Simulation summary

Ga₃Al₅N₇P [P3m1], applied [1-100]–[0001] shear of +0.75% | HSE | theoretical bandgap energy: 0.0 eV
YNbSe₄ [C2/c] | GGA-PBEsol | theoretical bandgap energy: 0.0 eV
RbSrCl₃ [P4/mbm] | HSE | theoretical bandgap energy: 6.3 eV
alpha-As2Te3 [C2/m] | rev-vdW-DF2 | theoretical bandgap energy: 0.3 eV; vs expt.: band gap = 1.0 eV (298 K)